Computed values

Compound & Case & Theory & Remark & Core-level Hf 4f7/2 binding-energy shift (relative to the substrate's own line) [eV] \\
\hline
bare monoclinic HfO2(001) & surface Hf atom (bonded to 6 O, and to Cl of the adsorbate; 1.1 Å below the adsorbate-free surface's top heavy atom) beside intact adsorbed BCl3, coverage 0.95 per nm² & HSE06 ΔSCF on r²SCAN+rVV10 geometries & its lab check passed, but had no case like this; the surface is metastable, as it has a lower form; at best metastable, as a reacted form is lower; a bond of the surface opens; less sure for a transition metal in a compound & -0.26 \\